When Si5GeSn4 [I-4m2] (under an applied pressure of 8 GPa) is calculated with HSE06 hybrid DFT, the change in volume is -9.074 %.
We ran r2SCAN meta-GGA on ScGaN2 [R-3m] (at 7.5 GPa) and found that its change in volume is -3.103 %.